Simulation summary

* a-InZnO (In:Zn = 1:3), In atom (bonded to 6 O; 3.72 Å from the defect) at an O vacancy holding one H (charge +1; as H on metal; the missing O was bonded to 4 Zn; nearest metals Zn at 1.7 Å, Zn at 2.0 Å, Zn at 2.4 Å, Zn at 2.6 Å and Zn at 3.4 Å): DFT (r2SCAN) (remark: not checked against measurements; a learned potential made the glass; includes a lasting rearrangement of the glass; without the cell's charged background, about 0.2 eV higher per unit of positive charge; with the core hole its sign may differ) initial-state ΔBE(In 1s) vs. the In mean in the defect-free film -0.04 eV, ΔEB(In 1s, initial state) with respect to the same site in the defect-free cell 0.16 eV
* reaction SiN(C(CH3)(NCH3))(CH3)* → Me-amd* + Si* on Co/Si-terminated CoSi(100), Me-amd: N,N'-dimethylacetamidinate: optB88-vdW//rev-vdW-DF2 (remark: the same calculation in rev-vdW-DF2 missed its lab check; no saddle, as the path falls straight to the products) energy barrier of the proposed pathway from the adsorbed reactant 0.07 eV
* gaseous Nb(NMe2)5⁻, doublet, anion of: pentakis(dimethylamido)niobium: ωB97X-D3(BJ) zero-point vibrational energy (ZPVE) 11.091 eV
* Ir (Fm3̄m), interstitial C at the 60° dislocation with Burgers vector b = 1/2⟨110⟩, dislocation with b = 1/2⟨110⟩ lying along ⟨110⟩ in the (111) slip plane, defect–image distance 8.1 Å along the line: DFT (PBEsol) shortest interatomic distance to C in the bulk crystal 2.02 angstrom, Löwdin atomic charge on C (bulk) -0.69 e
* bimolecular surface step on Al/Co-terminated CoAl(110) that takes Co(tmeda)Cl₂* + AlI₂* to Co(tmeda)Cl* + AlClI₂*, tmeda: tetramethylethylenediamine: harmonic transition-state theory on RPBE//rev-vdW-DF2 (remark: may include the slab's own magnetism; a bond is so stretched that an adsorbate may be little more than its pieces; the barrier may be far too high, as the path may not begin at the reactant's lowest pose; further bonds break past the saddle) log10 of the forward rate constant in s⁻¹ at 200 °C, per site at unit coverages -1.0, log10 of the forward rate constant in s⁻¹ at 300 °C, per site at unit coverages 1.3, log10 of the forward rate constant in s⁻¹ at 400 °C, per site at unit coverages 2.9
* a-InGaZnO₄ (cooling rate 270 K/ps), Zn atom (bonded to 4 O; 2.47 Å from the defect) at an O vacancy holding two H (charge +2; as one H on metal and a hydroxyl; the missing O was bonded to 1 In, 1 Ga and 2 Zn; nearest metals Ga at 1.8 Å, In at 2.1 Å, Zn at 2.4 Å, Zn at 2.5 Å and In at 3.5 Å): LAK on r2SCAN geometries (remark: such values missed their lab check; a learned potential made the glass) zinc-67 quadrupolar coupling C_Q -20.7 MHz
* gaseous Cu(OH)(dmap), name: (1-dimethylamino-2-propoxo)(hydroxo)copper: PBE0-D3(BJ)//ωB97X-D3(BJ) (remark: not checked against measurements; the double hybrid and the other functionals disagree) VEA 0.79 eV, adiabatic electron affinity EA_ad (anion undergoes rearrangement) 1.61 eV, VDE of the rearranged anion 2.91 eV
* an isolated pair of neutral N and Hg atoms, lowest electronic state found, relative to the separate atoms: scalar-relativistic MP2 (remark: not checked against measurements) potential energy of interaction with the atoms 1.8 Å apart 1.860 eV, potential energy of interaction with the atoms 2 Å apart 0.996 eV, potential energy of interaction with the atoms 2.2 Å apart 0.578 eV, potential energy of interaction with the atoms 2.4 Å apart 0.336 eV
* amorphous In-Ga-Zn oxide (In:Ga:Zn = 1:1:4), O atom (bonded to 1 In, 1 Ga and 2 Zn at 1.82 to 2.53 Å), defect-free, quenched sample 4: LAK on r2SCAN geometries (remark: such values missed their lab check; a learned potential made the glass) oxygen-17 quadrupolar coupling C_Q -3.32 MHz
* the Σ11 (77-1)/(-5-57)[1-10] asymmetric tilt grain boundary in diamond-cubic Si: DFT (PBEsol) (remark: from thin grains and few k-points, so it can be tenths of an eV off; a lower structure may exist; may depend on the cell's size) highest occupied level minus bulk valence band maximum -0.11 eV, energy of the lowest empty state relative to the bulk conduction-band edge -0.02 eV
* substitutional N at a lattice site 3.9 Å below the stepped Ru(101̄5) surface, nitrogen relaxes away from the ideal site: r2SCAN+rVV10 on rescaled rev-vdW-DF2 geometries (remark: the same calculation in rev-vdW-DF2 missed its lab check on pure metals) substitution energy of N for Ru (N referenced to gas-phase NH₃ minus 3/2 H₂, Ru to solid Ru) 3.78 eV
* 4H-SiC (P63mc), B on C's site next to interstitial F, 4H polytype, charge +1, spin 1/2, on the quasi-cubic site of C, about Cs symmetry, nucleus: Si with 1 F at 1.68 Å and 3 C at 1.82 to 1.84 Å, 2.96 Å from the atom with the most spin: PBEsol on HSE06 geometries net unpaired spin inside the atomic Voronoi polyhedron 0.004 electrons
* cyclo[CH(SiH)CHCHCHCH]* → Cp(ads) + SiH* on the Si-terminated (110) surface of Mo₃Si: harmonic transition-state theory on rev-vdW-DF2 (remark: this method missed its lab check on barriers) log₁₀ of the forward rate constant kf (s⁻¹) at 200 °C 7.3, log₁₀ of the forward rate constant kf (s⁻¹) at 300 °C 8.2, log₁₀ of the forward rate constant kf (s⁻¹) at 400 °C 8.9, log₁₀(k_−1/s⁻¹), reverse step, per site with θ = 1 for each reacting adsorbate, T = 300 °C 6.6
* rock salt HfN, (110) single crystal, transport along [11̄0], fully diffuse surface scattering (p = 0): r2SCAN + a Boltzmann size-effect model (remark: not checked against measurements; its bulk resistivity comes from a calculation that missed its lab check) electrical resistivity at T = 295 K for a square cross-section interconnect line with 5 nm width 28.2 uOhm cm, electrical resistivity at T = 295 K for a square cross-section interconnect line with 10 nm width 21.4 uOhm cm, electrical resistivity at T = 295 K for a square cross-section interconnect line with 20 nm width 18.2 uOhm cm
* wurtzite-phase AlN (0001) layer between two grounded Si-terminated CoSi₂ (001) contacts, abrupt single-domain model, 8 cation planes across the film, CoSi₂ (Fm-3m fluorite) lattice-matched to the film by strain: PBEsol with a finer k-mesh on r2SCAN+rVV10 geometries (remark: the same calculation in HSE06 missed its lab check; an electrode reconstructed) φBn at the interface where P points from the electrode into the film 1.14 eV, conduction-band offset from the electrode Fermi level (P toward the interface) 2.21 eV, φBp at the interface where P points from the electrode into the film 3.11 eV, p-type Schottky barrier with polarisation pointing towards the interface 2.04 eV
* monoclinic HfO2 (P21/c), interstitial B, net spin 1 μB at charge +2 and 0 μB at charge +1, in a metastable form at charge +2: DFT (r2SCAN) (remark: one charge is never the lowest (negative U); such values missed their lab check) full width at half maximum of the emission band at 0 K for electron capture at charge +2 0.54 eV